Calculated properties

| crystal | space group | measured | functional | result |
|---|---|---|---|---|
| Br₈Cu₃Rb₂ | P-1 | - | r²SCAN+rVV10 | hole mass (at 10° from a) 1.4 m_e; hole mass (at 3° from b) 7.2 m_e |
| O₆Rb₅U | C2/m | - | r2SCAN | hole mass (at 7° from the normal to the ab plane) 6.2 m_e; hole mass (along b) 10 m_e; hole mass (at 7° from a) 12 m_e |
| KNa(O2)2 | P2/c | - | r2SCAN | hole mass (along b) 17 m_e; hole mass (at 8° from c) 33 m_e; hole mass (at 8° from the normal to the bc plane) 44 m_e |
| Br₃Cl₄Rb₈ | C2/m | - | r²SCAN+rVV10 | hole mass (along b) 3.0 m_e; hole mass (along a) 3.0 m_e; hole mass (normal to the ab plane) 5.3 m_e |
| Ca₆N₃Se | P2₁/m | - | r2SCAN | hole mass (along b) 2.5 m_e; hole mass (at 19° from a) 15 m_e; hole mass (at 19° from the normal to the ab plane) 24 m_e |
| Fe₂I₈RbTl | C2/m | - | r²SCAN+U+rVV10 | hole mass (along b) 2.0 m_e; hole mass (at 4° from the normal to the bc plane) 2.3 m_e; hole mass (at 4° from c) 8.9 m_e |
| monoclinic perovskite LaO₃V | - | LaO3V (Pnma): hole mass = 17 m_e (polycrystal, from transport data) | r²SCAN+U | hole mass (along c) 3.2 m_e; hole mass (along b) 5.5 m_e |
| YAg7F12 | P-1 | - | r2SCAN | hole mass (at 16° from the normal to the ac plane) 13 m_e; hole mass (at 17° from a) 42 m_e |